Computed values

compound; space group; functional; ⟨d_NN⟩ (Ta site, 8-fold coordination) [Å]
TaWSeTe3; #6; PBE+D3(BJ); 2.804
Mo3Ta; #10; PBEsol; 2.746